We ran r²SCAN on ZnMn3C2 in P6_3/mmc, #194 and found that its N(EF) is 0.36 per eV per atom. We ran r²SCAN on PdCd2Na3O6 in C2/m, #12 and found that its N(EF) is 0.55 per eV per atom.